Simulation summary

Calculations on cadmium substituting for indium in InGa₇Se₆S₂ (P3m1) (1 of 4 replaced) with rVV10 (remark: doubtful) yield a total magnetic moment per cell of 0.211 μ_B and a largest on-site spin moment of 0.011 μ_B.
Calculations on Y₄CuSeS₂ (P2/m) with DFT (r2SCAN) yield a lattice parameter a of 6.951 Å, a lattice constant b of 3.912 Å and a cell length c of 6.960 Å.
With TASK, we obtain for the (110) surface of zinc blende BePo (6.2 Å thick layer) a conduction band minimum below the vacuum level of 3.21 eV.
With TM, we obtain for Nb substituting for W in Ta3W2 (I4/mmm) (1 in 10) a density of electronic states g(E) within roughly 0.4 eV on either side of the Fermi level of 0.971 states/eV per atom.
With TASK, we obtain for the (110) surface of TaNiAl₂ (P4/mmm) (10.0 Å thick layer) a calculated band gap of 0.00 eV.
With rSCAN, we obtain for AlIn₃O₄ (Amm2) a V/N of 16.7 Å³ per atom.
Calculations on a (10-10) film of BaO (about 8 Å thick) with HISS+SOC yield a calculated band gap of 3.07 eV.
With DFT-PBEsol, we obtain for the (100) surface of BaMgAg (P4/nmm) (11.7 Å film) a surface energy of 0.58 J/m^2.
With DSH, we obtain for mercury substituting for cadmium (site 2 of 2) in BeCd₃S₄ (I-42m) (1 of 12 replaced) a calculated largest spacing between adjacent energy levels near the Fermi level of 3.050 eV and a calculated E_gap (HOMO-LUMO) of 3.050 eV.
Calculations on the (100) surface of RbLiCl₂ (P4/nmm) (9.4 Å thick layer) with DFT (r2SCAN) yield a calculated band gap of 5.72 eV.
Calculations on neutral interstitial phosphorus in Ni₁₂P₅ (P-1) (34-atom host supercell) with DFT (LDA) yield a density of electronic states g(E) within roughly 0.4 eV on either side of the Fermi level of 0.548 states/eV per atom.
With hybrid DFT (HSE06), we obtain for Sn substituting for Ga (next to 4 As) in In2GaAs2Sb (Pmm2) (1 in 4) an energy of substitution of 1.03 eV.
With hybrid DFT (HSE06), we obtain for the (010) surface of CoPSe (Pca2₁) (11.1 Å thick layer) a surface energy of 0.77 J/m^2.
With HSEsol, we obtain for the (100) surface of Sc₅CO₅ (C2/m) (4.7 Å thick layer) a calculated band gap of 0.00 eV.
With DFT (r2SCAN), we obtain for the (010) surface of Ba3Ga2Ge2 (Immm) (12.4 Å film) a calculated band gap of 0.00 eV.
Calculations on the (110) surface of Y3Rh2Sn (P4/mmm) (9.5 Å film) with DFT (r2SCAN) yield a ⟨d_NN⟩ of 2.909 Å, a slab thickness d between the centres of the outermost atoms of 7.543 Å and a shortest interatomic distance of 2.709 Å.
Calculations on V₄GaC₃ (P6₃/mmc) with DFT-PBEsol yield a formation energy of -0.61 eV atom⁻¹.
Calculations on selenium substituting for arsenic (next to 2 Cu and 2 Ge) in CuGe₂As₃ (Cm) (1 of 15 replaced) with vdW-DF3-opt1 (remark: doubtful: it includes the strain energy of another functional's geometry) yield an energy of substitution of -0.04 eV.
Calculations on the (110) surface of TaW₄Ir₅ (P4/mmm) (5.9 Å thick layer) with hybrid DFT (HSE06) (remark: doubtful: it includes the strain energy of another functional's geometry) yield a surface energy of 3.83 J/m^2.
Calculations on chromium substituting for iron in Heusler FeCo₂Ga (1 of 8 replaced) with DFT-PBEsol yield a density of electronic states g(E) within roughly 0.4 eV on either side of the Fermi level of 0.531 states/eV per atom, a spin polarisation near the Fermi level of 14.00 %, a total magnetic moment per cell of 38.09 μ_B and a largest on-site spin moment of 2.772 μ_B.
With r2SCAN+rVV10, we obtain for Ru₂CoNiAl₄ (Cmmm) a density of electronic states g(E) within roughly 0.4 eV on either side of the Fermi level of 0.311 states/eV per atom.
With r2SCAN+rVV10, we obtain for the (100) surface of RuIr₄ (I4/m) (15.1 Å thick layer) a density of electronic states g(E) within roughly 0.2 eV on either side of the Fermi level of 1.046 states/eV per atom.
With DFT (LDA), we obtain for a neutral tantalum antisite on the zirconium site in ZrTaSeTe₃ (P3m1) (24-atom simulation cell, with respect to the elemental phases) (remark: doubtful: it includes the strain energy of another functional's geometry) a ΔE_f of 1.95 eV.
With DFT (r2SCAN), we obtain for a neutral vacant cesium site (site 1 of 2) in Cs₃KCl₄ (Cmmm) (32-atom host supercell) an average outward displacement of the defect's nearest neighbors of 0.244 Å and a maximum displacement of a host atom from its unrelaxed position of 0.253 Å.